| crystal | functional | breaking B-I bond distance at the TS [Å] | magnitude of the TS imaginary frequency with the slab atoms held fixed [cm⁻¹] | Bader charge on the adsorbate in the transition state (net) [e] | zero-point energy correction to the forward activation energy [eV] |
|---|---|---|---|---|---|
| BI3* → BI2* + I* on Cu(111) | rev-vdW-DF2 | 2.58 | 29 | -0.41 | -0.01 |